Crystal; Symmetry; Case; Theory; Theoretical band gap [eV]; measured
ordered MoSe0.5Te1.5; P3m1, no. 156; P3m1 ordering, 20% unlike pairs; rev-vdW-DF2; 0.53; -
monoclinic indium digermanate; -; under uniaxial strain of -2% in the [010] direction; PBEsol+D3(BJ); 2.05; unstrained In2Ge2O7 (C2/m): band gap = 4.43 eV
Ta2TiMoS8; Pmm2; +1% biaxial strain in the (010) plane, other dimensions held; optB88-vdW; 0.00; -
yttrium orthoniobate (YNbO4); Cmmm, no. 65; under 1.5 GPa pressure; PBE; 2.36; YNbO4 (C2/c) at ambient pressure: optical gap = 4.4 eV (luminescence excitation spectrum)